compound	case	method	isotropic ¹³C hyperfine coupling a [MHz]	axial ¹³C hyperfine coupling b (A∥ = a + 2b) [MHz]	net spin on the atom (in its Voronoi cell) [electrons]
4H-SiC	Mo at the Si position (Mo_Si), 4H polytype, charge 0, spin 1, on the quasi-cubic site of Si, about C3v symmetry, nucleus: C with 3 Si at 1.87 Å and 1 Mo at 2.07 Å, 2.07 Å from the atom with the most spin	PBEsol on HSE06 geometries	-11.3	-0.23	0.052